At the LAK on r²SCAN geometries level, an O atom (bonded to 1 In and 3 Zn; 3.28 Å from the defect) at an O vacancy (charge +2; the missing O was bonded to 1 In, 1 Ga and 2 Zn; nearest metals In at 2.2 Å, Ga at 2.4 Å, Zn at 2.4 Å, Zn at 2.5 Å and In at 3.6 Å) in InGaZnO4 (amorphous, quench rate = 270 K/ps) (remark: such values missed their lab check; a learned potential made the glass; the sign means little, as η is near 1) shows a C_Q (e²qQ/h) of ¹⁷O of 2.69 MHz.